{"formula": "wurtzite gallium nitride", "case": "silicon atom occupying a gallium lattice site (Si(Ga)), q = +1, defect density 1×10²⁰ cm⁻³, without phonon-carrier scattering", "xc": "r2SCAN + T-matrix and Boltzmann transport", "remark": "this method missed its lab check on dopants that give free carriers", "mean phonon-defect scattering rate at 1 THz (mass perturbation only) [ns⁻¹]": 0.016, "mean phonon-defect scattering rate at 1.5 THz (mass perturbation only) [ns⁻¹]": 0.078, "mean phonon-defect scattering rate at 2 THz (mass perturbation only) [ns⁻¹]": 0.24, "mean phonon-defect scattering rate at 3 THz (mass perturbation only) [ns⁻¹]": 1.2, "mean phonon-defect scattering rate at 4 THz (mass perturbation only) [ns⁻¹]": 4.4, "mean phonon-defect scattering rate at 6 THz (mass perturbation only) [ns⁻¹]": 35}
{"formula": "GaAl7N8", "sg": "Cm", "case": "molybdenum atom occupying a gallium lattice site (Mo(Ga)), atomically ordered alloy", "xc": "HSE06 hybrid DFT", "nearest-neighbour Mo–N distance, charge state 0 [Å]": 2.04, "off-centre displacement of the Mo atom at charge 0 [Å]": 0.13, "nearest-neighbour Mo–N distance, charge state -1 [Å]": 2.08, "off-centre displacement of the Mo atom at charge -1 [Å]": 0.12, "nearest-neighbour Mo–N distance, charge state -2 [Å]": 2.16, "off-centre displacement of the Mo atom at charge -2 [Å]": 0.19}
{"formula": "reaction HfF2Cl(g) + e⁻ → HfF2⁺(g) + Cl⁻(g) + e⁻", "xc": "r2SCAN-D4//ωB97X-D3(BJ)", "remark": "not checked against measurements", "thermochemical reaction threshold ΔE(0 K) [eV]": 9.28}
{"formula": "low-density amorphous InGaZnO4 (5.53 g/cm³)", "case": "O atom (bonded to 1 In, 1 Ga and 1 Zn at 1.84 to 2.06 Å), no defects, quench #1", "xc": "HSE06 on r2SCAN geometries", "remark": "such values missed their lab check; a learned potential made the glass; the sign means little, as η is near 1", "oxygen-17 quadrupolar coupling C_Q [MHz]": -5.25}